Calculated properties

r2SCAN predicts that RbGeIO6 in P312 (at 300 kelvin) has a cubic-to-harmonic force ratio in percent at classical thermal displacements of 12, a four-phonon scattering as a percentage of all scattering of heat-carrying phonons of 11 and a coherence contribution to lattice thermal conductivity in percent of 2.
r2SCAN+rVV10 gives NbCuK2S4 in Fddd (at 300 kelvin) a cubic-to-harmonic force ratio in percent at classical thermal displacements of 20, a four-phonon scattering as a percentage of all scattering of heat-carrying phonons of 18 and a coherence contribution to lattice thermal conductivity in percent of 20.
r2SCAN+rVV10 gives InScTe3 in Cmc2_1 (at 300 kelvin) a cubic-to-harmonic force ratio in percent at classical thermal displacements of 21, a four-phonon scattering as a percentage of all scattering of heat-carrying phonons of 12 and a coherence contribution to lattice thermal conductivity in percent of 2.
r2SCAN+U gives sarcopside Fe3P2O8 (at 600 kelvin) a cubic-to-harmonic force ratio in percent at classical thermal displacements of 20, a four-phonon scattering as a percentage of all scattering of heat-carrying phonons of 15 and a coherence contribution to lattice thermal conductivity in percent of 24.